DFT results

Crystal & Symmetry & Functional & Calculated least direct gap [eV] & Calculated band gap with spin-orbit coupling [eV] & Calculated least direct gap with spin-orbit coupling [eV] \\
\hline
orthorhombic CsTl$_2$AgBr$_4$ & No. 63 & HSE06 hybrid DFT & 3.32 & 3.13 & 3.13 \\